DFT (PBEsol) gives a molybdenum-on-aluminum substitution in B20 PtAl (1 in every 16 substituted) a substitution energy of 3.27 eV.

DFT (PBEsol) gives an aluminum-on-boron substitution in Sc2Ni6B (space group Fm-3m) (1 in every 4 substituted) a substitution energy of 1.59 eV.